Calculated properties

gas-phase electron-impact dissociative ionization e + SiH2(CO) → SiH(CO)⁺ + H + 2e by ωB97M-V//ωB97X-D3(BJ) (remark: not checked against measurements) -> thermochemical threshold Eth(0 K) 10.92 eV
the gas-phase dissociative electron attachment e⁻ + GaBr3 → GaBr2 + Br⁻ by CCSD(T)//ωB97X-D3(BJ) (remark: not checked against measurements) -> thermochemical threshold Eth(0 K) 0.25 eV
gas-phase dissociative electron attachment e⁻ + SiMeBr → SiMe⁻ + Br by PBE0-D3(BJ)//ωB97X-D3(BJ) (remark: not checked against measurements) -> thermochemical threshold Eth(0 K) 2.94 eV
gas-phase negative ion formation via e⁻ + MoF4Cl2 → MoF3Cl2 + F⁻ by PBE0-D3(BJ)//ωB97X-D3(BJ) (remark: not checked against measurements) -> thermochemical threshold Eth(0 K) -0.09 eV